Calculated properties

## Mg3F2Br4 in I4/mmm, #139
PBE results
a-axis lattice constant: 7.846 angstrom
cell length c: 7.641 angstrom
D_calc: 3.040 g cm⁻³
mean nearest-neighbour distance: 2.276 angstrom
min. internuclear distance: 1.910 angstrom